Calculated properties

* CoPdSi (space group F-43m): PBEsol (remark: without LO-TO splitting) maximum zone-center phonon frequency (no LO-TO splitting) 381 cm⁻¹